Formula	Symmetry	Method	Remark	E_f [eV atom⁻¹]
SnGe3Se3Te	Pm	DFT (PBEsol)	doubtful: it includes the strain energy of another functional's geometry	-0.2
ReMoS3Se	P3m1	optB88-vdW	-	-0.7
KY3S3TeSe	P-6	revPBE	doubtful: it includes the strain energy of another functional's geometry	-1.4
InGa3Sb2N6	P3m1	PET-OMAD-S (machine-learned potential)	-	0.0
HfTaC2	P4/mmm	DFT (PBEsol)	-	-0.9
Ga2Al2N3Sb	P3m1	DFT (PBE)	-	-0.6
YBiAl2O6	I-42m	r2SCAN meta-GGA	-	-2.9
Mg2CdZnS4	Cm	DFT (PBEsol)	-	-1.1
Na2Bi2S3Se	Imm2	SCAN	doubtful: it includes the strain energy of another functional's geometry	-0.8
NbRh3	Pm-3m	r2SCAN meta-GGA	doubtful: it includes the strain energy of another functional's geometry	-0.6
AlBAsSb	R3m	PBE+D3(BJ)	-	0.1
Ba2BiTaO6	P4/mmm	r2SCAN meta-GGA	-	-2.6